DFT results

Task: estimate the SevenNet-0 (machine-learned potential) result for a neutral Nb vacancy (site 1 of 3) in NbVN2 (P-6) (36-atom cell, from the pure elements).
Answer: formation energy E_f 1.04 eV

Q: What does SevenNet-0 (machine-learned potential) give for a neutral Sn vacancy in SnSi5 (P2/m) (24-atom cell, Sn-rich)?
A: The formation energy E_f is 1.44 eV.

Q: What does DFT-PBE give for a neutral In vacancy in InGa3Se4 (P21/m) (32-atom cell, from the pure elements) (remark: doubtful: it includes the strain energy of another functional's geometry)?
A: The formation energy E_f is 1.88 eV.

Q: What does revTPSS give for a neutral lead vacancy defect in MgPb2S2Se (#12) (30-atom cell, from the pure elements) (remark: doubtful: it includes the strain energy of another functional's geometry)?
A: The formation energy E_f is 2.20 eV.

Q: What does RPBE give for a neutral aluminum antisite on the indium site in CuAu-I In0.5Al0.5As (32-atom cell, from the pure elements) (remark: doubtful: it includes the strain energy of another functional's geometry)?
A: The formation energy E_f is -0.81 eV.

Q: What does PBE+D3 give for a neutral gallium vacancy defect in InGaMgO4 (#160) (28-atom cell, from the pure elements) (remark: doubtful: it includes the strain energy of another functional's geometry)?
A: The formation energy E_f is 8.79 eV.

Task: estimate the DFT-PBEsol result for a neutral Ga-on-Al antisite in InGaAl2Sb4 (I-42m) (32-atom cell, from the pure elements).
Answer: formation energy E_f 0.02 eV

Q: What does RPBE give for a neutral Sb vacancy (site 2 of 2) in SbNiO3 (R3) (40-atom cell, from the pure elements) (remark: doubtful: it includes the strain energy of another functional's geometry)?
A: The formation energy E_f is 1.63 eV.

Q: What does PET-OMat-S+D3(BJ) (machine-learned potential) give for a neutral native antimony interstitial in Sb6Se2Te7 (#12) (30-atom cell, from the pure elements)?
A: The formation energy E_f is 1.53 eV.

Task: estimate the PET-OMat-S+D3(BJ) (machine-learned potential) result for a neutral nitrogen vacancy defect (next to 1 Al, 1 In and 3 Mg) in MgAlInTiN4 (#156) (32-atom cell, from the pure elements).
Answer: formation energy E_f 1.96 eV

Q: What does DFT-r2SCAN give for a neutral titanium antisite on the hafnium site in ordered Hf0.2Ti0.8N (#166) (40-atom cell, from the pure elements) (remark: doubtful)?
A: The formation energy E_f is -0.33 eV.

Task: estimate the r2SCAN+SOC result for a neutral Te vacancy (next to 3 Sb and 3 Te) in GeSb2Te4 (R-3m) (28-atom cell, from the pure elements) (remark: doubtful: it includes the strain energy of another functional's geometry).
Answer: formation energy E_f 0.20 eV